## OH-terminated α-cristobalite SiO2(101) bearing 4.9 single Si–OH groups per square nanometer, C atom (bonded to 3 H and C; one of 2 alike) of intact adsorbed Mg(EtCp)2, adsorption density 0.61 nm⁻²
PBEsol ΔSCF on r2SCAN+rVV10 geometries results
remark: not checked against measurements
core-level C 1s binding-energy shift (relative to C bonded to 3 H and C in gaseous Mg(EtCp)2): -0.92 eV

## hydroxylated monoclinic HfO2 (-111) facet with 2.3 terminal OH and 2.3 μ-OH groups per nm², C atom (bonded to 3 F and C; one of 2 alike) of intact adsorbed hexafluoroacetylacetone (enol), adsorption density 0.76 nm⁻²
r2SCAN ΔSCF on r2SCAN+rVV10 geometries results
remark: not checked against measurements; at best metastable, as a reacted form is lower; a bond of the surface opens
chemical shift of the carbon 1s binding energy relative to carbon bound to 3 F and C in Hhfac vapour, with its heavy neighbours 1.34, 1.34, 1.34 and 1.52 Å away: -1.60 eV
initial-state part of the C 1s shift (relative to C bonded to 3 F and C in gaseous Hhfac, 1.34, 1.34, 1.34 and 1.52 Å from its heavy neighbours): -0.34 eV
final-state (screening) part of the C 1s shift (relative to C bonded to 3 F and C in gaseous Hhfac, 1.34, 1.34, 1.34 and 1.52 Å from its heavy neighbours): -1.26 eV

## bare Rh(111), C atom (in CH3; bonded to 3 H, and to 3 Rh of the surface) of reacted ZnMe2 (split into CH3Zn (on Rh) and CH3 (on Rh)), coverage 1.01 per nm²
PBEsol ΔSCF on r2SCAN+rVV10 geometries results
remark: not checked against measurements; other products may be lower
core-level C 1s binding-energy shift (relative to C bonded to 3 H and Zn in gaseous ZnMe2, after adding the adsorbate-free surface's work function): -0.26 eV

## clean RuAl(110) slab, C atom (in CH3; bonded to 3 H, and to 2 Ru of the surface) of reacted SiHMe3 (split into C2H6Si (on Ru), H (on Ru) and CH3 (on Ru)), adsorption density 1.00 nm⁻²
RPBE ΔSCF on r2SCAN+rVV10 geometries results
remark: not checked against measurements; other products may be lower
core-level C 1s binding-energy shift (relative to C bonded to 3 H and Si in gaseous SiHMe3, after adding the adsorbate-free surface's work function): -1.50 eV